Computed values

## Sn2Eu3Se2Te3 (C2/m)
MACE-MPA-0 (machine-learned potential) results
bulk modulus K: 38 GPa